DFT results

Formula, System, Theory, Remark, Result
β-ZrF₄(100) bearing one additional ZrF₄ unit, "ligand transfer F* + Al(CH3)3 → CH3* + AlF(CH3)2, which hands CH3 to the added Zr atom (originally bonded to 6 F), 1.54 nm² cell", HSE06-D3(BJ)//r2SCAN+rVV10, not checked against measurements, "E_ads of the reactant prior to reaction (more negative = stronger binding) -1.27 eV; reaction energy to the adsorbed products, referenced to the separated reactants, excluding desorption -1.58 eV; energy change of reaction at infinite separation of reactants and products, using the lowest-energy form of the surface found 0.20 eV"
a-HfO₂ with 6.7 F/nm², "etch step HF(g) → F (on 1 Hf) + H (on 1 O) (HF splitting its H-F bond, starting over Hf and O), 1.19 nm² cell", RPBE//r2SCAN+rVV10, "not checked against measurements; one patch of a glass that a learned potential made; the surface is metastable, as it has a lower form", "E_ads of the reactant prior to reaction (more negative = stronger binding) 0.01 eV; energy of reaction, separated reactants to product -0.65 eV; energy change for the same dissociation on going from isolated reactants to the most stable product identified (whose bonding need not match the equation) -0.58 eV"
α-cristobalite SiO2(101) with 4.9 single silanols per nm², "reaction O-Zr(NMe2)3* + H → O-Zr(NMe2)2* + HNMe2 (ligand's removal by a hydrogen atom; following O-H* + Zr(NMe2)4 → O-Zr(NMe2)3* + HNMe2; the grafted Zr is bonded to one O and one OH of the surface), 1.63 nm² cell", ωB97M-V//r2SCAN+rVV10, not checked against measurements; an electron probably moves on adsorption; the surface has already gained unpaired spins, "adsorption energy before reaction, E(adsorbed) − E(separated) -0.28 eV"
hydrogen-terminated Si(110) surface, "reaction Si2H6(g) + H* → SiH3* + SiH4(g) (exchange with a surface group; the molecule's Si atom gives one of its own H atoms to the leaving group, and takes the surface's) at a surface Si atom, 1.25 nm² cell", r2SCAN+rVV10, not checked against measurements, "adsorption energy before reaction, E(adsorbed) − E(separated) -0.21 eV; E_rxn (separated products vs. separated reactants) -0.20 eV; reaction energy to the adsorbed product state, referenced to the separated reactants, before desorption -0.35 eV; energy cost of desorbing the gaseous product from the surface 0.15 eV"